First-principles data

Task: estimate the DFT-r2SCAN result for interstitial C in Al8Mo3 (C2/m) (cell with β = 101°).
Answer: ΔV_rel, 220-site supercell 5.5 Å³ and minimum interatomic distance between the defect atom and Al 1.98 angstrom

Task: estimate the HSE06 on r2SCAN geometries result for an O atom (bonded to 2 In and 2 Ga; 2.52 Å from the defect) at interstitial H (charge +1; as a hydroxyl; nearest metals Ga at 2.4 Å, In at 2.6 Å, In at 2.8 Å, Zn at 2.9 Å and Ga at 3.1 Å) in melt-quenched amorphous InGaZnO4 (quench rate 270 K/ps) (remark: such values missed their lab check; a learned potential made the glass).
Answer: ¹⁷O quadrupolar coupling constant C_Q -2.77 MHz